First-principles data

Within GGA-PBEsol, Pt₂NiCu₃ in Cm is found to have a mean atomic volume of 12.5 Å³ per atom.
CaSnMoO₆ in P312 was studied in GGA-PBE (remark: doubtful), where its reciprocal of the direction-averaged inverse hole effective mass equals 4.125 m_e.
Au2HgInSn in P-6m2 was studied in PBE+D3(BJ), where its enthalpy of formation equals -0.10 eV atom⁻¹.
NaSbF₆ in Fm-3m was studied in LDA, where its m_e* equals 0.79 m_e.
antifluorite Mg₂Sn in Fm-3m was studied in GGA-PBEsol, where its lowest optical phonon frequency at Γ (imaginary shown as negative) equals 190.6 cm^-1.
Within GW (G0W0 from PBE), rutile SnO2 in P42/mnm (+1% biaxial strain in the (001) plane) is found to have a calculated energy gap of 1.64 eV. When SnO2 (P42/mnm) is measured, the band gap is 3.5 eV (n-type electrode).
Within MACE-MPA-0 (machine-learned potential), SrCu3AuSb2 in R3m (remark: without LO-TO splitting) is found to have an ω_max(Γ) of 167 cm^-1.
Within GFN1-xTB (tight binding), TaWMo₂Se₈ in P-6m2 (-1.6% biaxial strain in the (0001) plane) is found to have an electronic DOS in a window of about ±0.4 eV centered on the Fermi energy of 0.299 states/eV per atom, a strain energy E_s of 5.417 meV per atom and an avg. in-plane stress (+ = tension) of -2.831 GPa.